First-principles data

formula; space group; case; functional; remark; E_vac − EF [eV]; experiment
NbMoB4; P6/mmm; (11-20) face, 4.6 Å thick; DFT (PBE); -; 5.24; -
CoFe; -; (110) thin film, slab thickness of about 8 Å; RPBE; -; 4.50; -
magnesium metatitanate; -; neutral Ti-on-Mg antisite (Ti_Mg) in a sheet, 30-atom supercell; WC; doubtful; 2.48; -
platinum digermanide; Pnnm; (010) face, 12.4 Å thick; optB88-vdW; -; 4.70; -
δ′-dititanium nitride; -; (110) face, 5.8 Å thick; DFT (PBEsol); -; 3.33; -
In; P63/mmc; (0001) surface, 13.6 Å film; PBEsol+SOC; -; 3.97; In (I4/mmm): work function = 4.09 eV (polycrystal, photoelectric effect)
AgAl5; P2/m; (001) face, 13.9 Å thick; DFT (r2SCAN); -; 4.10; -
TiW2; C2/m; (001) face, 9.0 Å thick; DFT (PBE); -; 3.26; -
ordered Si1.5Ge0.5C; I-4m2; (100) face, 6.5 Å thick; DFT (PBE); -; 4.63; -
IrMn; P4/mmm; (110) face, 3.7 Å thick; DFT (PBE); -; 4.66; -
hexagonal close-packed rhenium; -; (11-20) face, 9.7 Å thick; WC; -; 4.49; work function = 5.08 eV (single crystal, (11-20) face, clean surface, field emission)
C40 tantalum digermanide; -; (0001) face, 9.0 Å thick; DFT (PBEsol); -; 4.40; -
Heusler Ni2MnSn; -; (110) face, 8.4 Å thick; DFT (PBEsol); -; 4.50; -
TiTaO4; I41md; (110) face, 7.1 Å thick; DFT (PBEsol); -; 4.38; -
IrCu; P4/mmm; (110) face, 11.3 Å thick; DFT (r2SCAN); -; 5.20; -
ordered Ta0.5Nb0.5As0.5P0.5; Imm2; (010) face, 10.3 Å thick; DFT (PBE); -; 4.60; -